First-principles data

Q: What does r2SCAN+rVV10 give for BaRhAs in P63/mmc?
A: The volume is 25.0 Å³ per atom.

Q: What does HSE06 give for ordered CdSn0.5Si0.5As2 in I-4, tetragonal?
A: The theoretical band gap is 0.92 eV.

Q: What does r2SCAN give for BaYNi in Cmcm, orthorhombic?
A: The density is 4.89 g/cm³ and the cohesive energy is 3.72 eV/atom.

Q: What does HSE06 give for CsSmS2 in R-3m, rhombohedral (remark: 4f levels left out)?
A: The theoretical band gap is 2.99 eV.

Task: estimate the derived from HSE06, and from the study of doping limits (r2SCAN+rVV10, against HSE06's band edges) result for KSmTe2 in R-3m, rhombohedral.
Answer: span between the two doping limits 2.64 eV

Q: What does r2SCAN+rVV10 give for a (100) slab of KTaOCl4 in C2, monoclinic?
A: The semilocal electron affinity is 4.93 eV and the semilocal ionisation energy is 8.30 eV.

Task: estimate the r2SCAN result for Nb5GaSn2 in I4/mcm, tetragonal.
Answer: magnetic moment 0.00 μB per atom

Q: What does LDA give for a (010) slab of Zr3GaO in Cmcm, orthorhombic?
A: The surface energy is 1.90 J/m².